Ni₂FeSbO₆ (space group R3̄) | r2SCAN+U | net magnetic moment μ 0.00 μB per atom
KAuF₆ (space group R3̄) | DFT-r2SCAN | heat of formation -1.64 eV atom⁻¹